compound	case	method	remark	E_ads (negative for stable adsorption) [eV]
WF₆ on alpha-cristobalite SiO₂(101) bearing 4.9 surface Si-CH₃ groups per nm²	coverage 0.61 per nm², intact	rev-vdW-DF2//r²SCAN+rVV10	not checked against measurements; at best metastable, as a reacted form is lower in r2SCAN+rVV10	-0.19